The (010) surface of Ba2CaNbO6 (C2/m) (8.9 Å film) was studied in DFT-LDA (remark: doubtful), where its work function equals 5.5 eV.
Within r2SCAN+rVV10, the (100) surface of InNiO3 (Pnma) (10.6 Å film) is found to have a net moment of 0.2 μB/atom.
Within r2SCAN+D3(BJ), TaO2I (Cmcm) is found to have an energy of formation of -2.5 eV/atom.
Within r2SCAN meta-GGA, a S dopant on an O site (next to 2 Fe and 2 Ti) in FeTi2O5 (P-1) (1-in-20 replacement) is found to have a lattice constant a of 5.240 Å, a lattice constant b of 5.681 Å, a lattice constant c of 7.139 Å, a mean distance from the doped site to its 4 nearest neighbours of 2.331 Å and a change in volume per atom of 3.758 %.
A Ga dopant on a Sn site (site 1 of 2) in Ba4Sn3O10 (I4/mmm) (1-in-6 replacement) was studied in DFT (PBEsol) (remark: doubtful: the moment doesn't fit the electron count, so bands are partly filled on this k-mesh), where its net spin moment of the cell equals 0.875 μB and its largest spin moment on one atom equals 0.115 μB.
Within DFT-LDA, a P dopant on a N site in Zr2InN (P63/mmc) (1-in-8 replacement) (remark: doubtful: it includes the strain energy of another functional's geometry) is found to have a substitution energy of 2.5 eV.
Within DFT (PBEsol), a N dopant on an O site (site 2 of 2) in a sheet of MoO2Cl2 (1-in-8 replacement) is found to have an electron affinity of 7.4 eV.
Within r2SCAN meta-GGA, a neutral Si-on-Ge antisite (site 1 of 2) in Ge2Si9C (Cm) (relative to the pure elements, supercell of 48 atoms) is found to have a defect formation energy of -0.2 eV.